At the r2SCAN level, CaPt4Si2 (space group Pnma) shows a G of 29 GPa and an elastic modulus (E) of 81 GPa. According to r2SCAN+rVV10, ordered ZnTe0.25Se0.75 (space group Pmm2) has a bulk modulus B0 of 63 GPa. At the r2SCAN level, a (130)-oriented HfPtZn surface (space group Cmcm) shows a specific surface energy of 1.69 J/m2. At the HSE06 with spin-orbit coupling level, MgSnBi2 (space group I-42d) shows a theoretical bandgap of 0.00 eV.